ZnGa₂Te₂Se₂ (#1) | r²SCAN (remark: signs depend on the cell's orientation) | frequency-doubling coefficient d33: 5.95 pm/V | frequency-doubling coefficient d11: -5.41 pm/V | frequency-doubling coefficient d16: 3.19 pm/V | frequency-doubling coefficient d13: 3.17 pm/V